Calculated properties

Formula & Space group & System & Functional & Substitution energy [eV] \\
\hline
cubic VCr4Al & F-43m, cubic & W-for-Cr substitution (W_{Cr}), site fraction 1/16 & BEEF-vdW & 0.78 \\